optB88-vdW//rev-vdW-DF2 predicts that the reaction HCN* → CN* + H* on Rh(111) (remark: the same calculation in rev-vdW-DF2 missed its lab check) has an activation barrier from the adsorbed reactant of 0.88 eV and an energy of the transition state relative to the gas-phase reactant of -0.53 eV.
HSE06-D3(BJ)//r2SCAN+rVV10 predicts that triethylaluminium adsorbed on amorphous Si3N4 with surface densities of 4.3 NH2 and 4.3 NH per nm² (simulation cell cross-section 1.16 nm²) (remark: not checked against measurements; one patch of a glass that a learned potential made; the slab has a lower form) has a molecular adsorption energy (negative if bound) of -1.95 eV.